- K2CdSiTe4 in I-42m, +1% equibiaxial strain in (110): PET-MAD-S 1.6 (machine-learned potential) energy relative to the unstrained cell 1.009 meV/atom, mean in-plane stress, positive in tension 0.469 GPa
- HfZr2CrC4 in C2/m: MACE-MPA-0 (machine-learned potential) lowest optical phonon at the zone centre (negative if imaginary) 42.70 cm⁻¹
- Mn5In in Cmmm: PBEsol magnetic moment 0.54 μB/atom
- Zr2TiSnS8 in P-3m1: HSE06 calculated band gap 1.24 eV
- LuCu2Al3 in P6/mmm: PBEsol lowest optical phonon at the zone centre (negative if imaginary) 106.6 cm⁻¹
- SrNbNO2 in P4/mmm: r2SCAN formation energy -2.53 eV/atom
- HfCr2C2 in R-3m, with the lattice vectors of HfW2C2: PBEsol magnetic moment 0.47 μB/atom
- Cd2Pb3S3Se2 in Imm2: r2SCAN electron effective mass 0.72 m_e